At the r2SCAN meta-GGA level, the interface between Y5Si3 and ZnO (000-1) shows an interface energy per unit area of -4.69 J m-2.